DFT results

Mg3 Mn1 O4 (Pm-3m, No. 221) / r²SCAN+rVV10 / atomic volume: 9.7 Å³ per atom
ordered Sn0.125Ge0.625Si0.25 (Pmm2, No. 25) / r2SCAN / atomic volume: 23.4 Å³ per atom
TaFeNiAl (F-43m) / revTPSS / atomic volume: 13.0 Å³ per atom
ordered Zn0.2Hg0.8Te (R3m, No. 160) / Stillinger-Weber (force field) / atomic volume: 32.5 Å³ per atom
cubic Ni4N / LAK / atomic volume: 10.7 Å³ per atom
Al5 Ir1 Ni2 Ru2 (P4mm, No. 99), +1.5% [100] uniaxial strain / PBEsol / atomic volume: 12.7 Å³ per atom
Ag1 Ru2 Y3 (P4/mmm, No. 123) / PBEsol / atomic volume: 20.3 Å³ per atom
As1 Bi1 Lu2 (R-3m, No. 166), (0001) plane strained biaxially by +2.4% / r²SCAN+SOC / atomic volume: 26.7 Å³ per atom
C2 Ta1 V1 (Pmmn, No. 59) / r2SCAN / atomic volume: 10.2 Å³ per atom
Cd3 Sn1 (Pm-3m, No. 221) / HISS / atomic volume: 23.4 Å³ per atom
Ca1 Se5 Zn4 (I-4m2, No. 119) / r2SCAN / atomic volume: 24.9 Å³ per atom
HfSnGe2O8 (I-4) / r2SCAN / atomic volume: 10.3 Å³ per atom
Hf1 Ru1 Ti2 (P4/mmm, No. 123) / PET-OMat-S (machine-learned potential) / atomic volume: 17.0 Å³ per atom
ZrTiPd (P4/nmm), +1.6% biaxial strain in the (001) plane / EAM (force field) (remark: doubtful: it relaxed to a cell whose proportions differ from the given one's by over 8%) / atomic volume: 19.1 Å³ per atom
Ir1 Ru3 (P63/mmc, No. 194) / PBEsol / atomic volume: 13.5 Å³ per atom
In1 N3 Sc1 Y1 (Imm2, No. 44) / PET-OMat-S (machine-learned potential) / atomic volume: 13.1 Å³ per atom